We ran HSE06+D3(BJ) on TaSn₂S₃Te₂Se (Cm, #8) (remark: doubtful: it includes the strain energy of another functional's geometry) and found that its energy of mixing from TaSn2S3Se3 and TaSn2S3Te3 in the Cm structure is -8.545 meV/atom.